DFT-PBEsol run on Y3PtAuAgIn3 (P3), neutral Pt interstitial (Pt_{i}), 27-atom supercell, referenced to the pure elements finished: formation enthalpy = 1.2 eV
DFT-PBEsol run on Ga4NP2As (Pmm2), neutral missing Ga atom (v_{Ga}) (next to 4 P), 32-atom supercell, referenced to the pure elements finished: formation enthalpy = 3.7 eV
r2SCAN-L run on ZrSn3S7Te (P3m1), neutral antisite Te on the Sn sublattice (Te_{Sn}) (site 3 of 3), 36-atom supercell, referenced to the pure elements (remark: doubtful: it includes the strain energy of another functional's geometry) finished: formation enthalpy = 1.9 eV
r2SCAN+D3(BJ) run on AgIn3As2S2 (P-4m2), neutral missing S atom (v_{S}), 32-atom supercell, referenced to the pure elements (remark: doubtful: it includes the strain energy of another functional's geometry) finished: formation enthalpy = 2.6 eV